First-principles data

Calculations on the (110) surface of chalcopyrite AgInS2 (I-42d) (4.2 Å film) with PBE yield a theoretical VBM–CBM gap of 2.0 eV. Experiment gives bulk AgInS2 (chalcopyrite, I-42d) a band gap of 1.87 eV (direct).
Calculations on Al<sub>2</sub>InN<sub>3</sub> (Cm) with HSE06@PBE yield a theoretical VBM–CBM gap of 3.1 eV.
Calculations on a two-dimensional (2D) nanosheet of BiSbS<sub>3</sub> with PBEsol yield a theoretical VBM–CBM gap of 0.7 eV.
Calculations on KBrF6 (R-3) with HSE06@PBE yield a theoretical VBM–CBM gap of 5.2 eV.
With HSE06, we obtain for Pt<sub>2</sub>SnSe<sub>6</sub> (R-3) a theoretical VBM–CBM gap of 0.0 eV.
Calculations on a sheet of Hf4S3Se5 (Cm) (2 layers) with HSE06@PBE yield a theoretical VBM–CBM gap of 1.4 eV.
Calculations on VSe (11-20) (P6<sub>3</sub>/mmc) (7.3 Å thick film) with WC (remark: not the ground state) yield a theoretical VBM–CBM gap of 0.0 eV.
Calculations on Ga2NP (P3m1) with PW91 yield a theoretical VBM–CBM gap of 0.0 eV.